* MgCdTe2 [P-4m2]: DFT (PBE) energy difference ΔE with respect to the R3m phase 0.48 meV/atom
* rock-salt SiC [Fm-3m]: SevenNet-0 (machine-learned potential) energy difference ΔE with respect to the R3m phase 737.8 meV/atom
* GeSe [P63mc]: DFT-LDA energy difference ΔE with respect to the R3m phase 183.7 meV/atom
* 1T-WS2 [P-3m1]: r2SCAN meta-GGA (remark: doubtful: it includes the strain energy of another functional's geometry) energy difference ΔE with respect to the R3m phase 322.3 meV/atom
* KNbO3 [Pm-3m]: SevenNet-0 (machine-learned potential) energy difference ΔE with respect to the R3m phase 10.73 meV/atom
* monoclinic InSe: r2SCAN meta-GGA (remark: doubtful: it includes the strain energy of another functional's geometry) energy difference ΔE with respect to the R3m phase 39.25 meV/atom
* 4Hc-TaSe2 [P6_3mc]: r2SCAN+D3(BJ) energy difference ΔE with respect to the R3m phase 1.22 meV/atom
* CaBi2O4 [Cmcm]: DFT (PBEsol) (remark: doubtful: it includes the strain energy of another functional's geometry) energy difference ΔE with respect to the R3m phase 21.20 meV/atom
* gamma-CuI: GFN1-xTB (tight binding) energy difference ΔE with respect to the R3m phase -3.07 meV/atom
* MgZnO2 [P3m1]: PBE+D3 energy difference ΔE with respect to the R3m phase -14.26 meV/atom
* SiSn [P63mc], started as P63mc (form 2): DFT (PBE) (remark: doubtful: it includes the strain energy of another functional's geometry) energy difference ΔE with respect to the R3m phase 2.66 meV/atom
* SrTiO3 [P4mm]: PW91 (remark: doubtful: it includes the strain energy of another functional's geometry) energy difference ΔE with respect to the R3m phase 0.29 meV/atom
* ZnS [P6_3/mmc]: r2SCAN meta-GGA (remark: doubtful: it includes the strain energy of another functional's geometry) energy difference ΔE with respect to the R3m phase 337.5 meV/atom
* cubic PbTiO3: WC (remark: doubtful: it includes the strain energy of another functional's geometry) energy difference ΔE with respect to the R3m phase 11.05 meV/atom
* BiMnO3 [Pm-3m]: DFT-LDA (remark: doubtful: it includes the strain energy of another functional's geometry) energy difference ΔE with respect to the R3m phase 54.42 meV/atom